[DFT-HSE06] GaAuO2 (11-20) (R-3m), GaAuO2-terminated, with GaAuO2 beneath, from the bulk band edges: electron affinity = 4.06 eV
[DFT-r2SCAN] La2Ca3Si4 (11-1) (P21/c), terminated by a half layer of Ca, with La beneath, from the bulk band edges: electron affinity = 2.00 eV
[DFT-r2SCAN] marcasite-type RuSb2 (Pnnm), (010) surface, ending in Sb over Ru, from the bulk band edges: electron affinity = 4.94 eV
[DFT-HSE06] RuTaAs (111) (F-43m), Ta-terminated, with Ru beneath, from the bulk band edges: electron affinity = 2.95 eV
[DFT-r2SCAN] antipolar orthorhombic ZrO2 (112), O-terminated, with 2 O beneath, from the bulk band edges: electron affinity = 2.96 eV [measured: ZrO2 (phase not stated): electron affinity = 2.07 eV]
[DFT-HSE06] Ca3As4 (Fdd2), (130) surface, ending in half a plane of As over 2 Ca (out of 3 Ca) and 2 As, from the bulk band edges: electron affinity = 3.19 eV
[DFT-HSE06] tetragonal TiSrO3 (001) (I4/mcm), TiO2-terminated, with SrO beneath, from the bulk band edges: electron affinity = 3.88 eV [measured: TiSrO3 (Pm-3m): electron affinity = 3.9 eV]
[DFT-r2SCAN] rock-salt ZnO (Fm-3m), (311) surface, ending in half a plane of O over Zn, from the bulk band edges: electron affinity = 4.39 eV [measured: ZnO (P63mc): electron affinity = 4.3 eV (n-type)]
[DFT-HSE06] MnMg4Te4Se (210) (I-4), Mg-terminated, with Mg2MnTe4Se beneath, from the bulk band edges: electron affinity = 3.10 eV
[DFT-HSE06] Mn2Y3Sb3O14 (10-14) (R-3m), terminated by a half layer of O, with 3 O beneath, from the bulk band edges: electron affinity = 3.93 eV
[DFT-HSE06] RuCoSrO6 (11-20) (P312), terminated by a half layer of O, with a half layer of O and O beneath, from the bulk band edges: electron affinity = 5.45 eV
[DFT-HSE06] SrS3 (Aea2), (100) surface, ending in S over SrS, from the bulk band edges: electron affinity = 2.88 eV
[DFT-HSE06] Al2Ag2Te3S (11-1) (C2), AgAlTe-terminated, with S beneath, from the bulk band edges: electron affinity = 3.61 eV
[DFT-r2SCAN] orthorhombic MgGeN2 (Pna21), (110) surface, ending in MgN over Mg, from the bulk band edges: electron affinity = 2.09 eV
[r2SCAN+U] γ-CoV2O6 (P-1), (010) surface, ending in 3 O over V, from the bulk band edges: electron affinity = 5.59 eV
[DFT-HSE06] CdMgGe2As4 (001) (I-4), terminated by a half layer of CdGe, with 2 As beneath, from the bulk band edges: electron affinity = 4.06 eV
[DFT-HSE06] MgBa2O3 (10-1) (C2/c), BaMg-terminated, with BaO2 beneath, from the bulk band edges: electron affinity = -0.73 eV
[DFT-HSE06] spinel Cr2MgS4 (100), terminated by a half layer of Mg, with 2 S beneath, from the bulk band edges: electron affinity = 4.06 eV
[DFT-r2SCAN] CrLaOS2 (100) (Pnma), S-terminated, with Cr beneath, from the bulk band edges: electron affinity = 4.05 eV
[DFT-r2SCAN] CsOH·2H2O (110) (Pca21), terminated by 2 H (out of OH2), with OH3 (out of O2H4), a half layer of H, OH (out of O2H4), O (out of OH2) and OH beneath, from the bulk band edges: electron affinity = 0.33 eV
[r2SCAN+rVV10] W3Se2S4 (P3m1), (0001) surface, ending in S over W, S and Se, from the bulk band edges: electron affinity = 4.27 eV
[DFT-HSE06] V2Sr3H2O5 (101) (Immm), H-terminated, with Sr and H beneath, from the bulk band edges: electron affinity = 0.76 eV
[DFT-HSE06] Ca4GeSi (R-3m), (01-12) surface, ending in 2 Ca over GeSi, from the bulk band edges: electron affinity = 2.12 eV
[r2SCAN+U] LiMnVF6 (P42nm), (100) surface, ending in 3 F over LiMnV, from the bulk band edges: electron affinity = 4.76 eV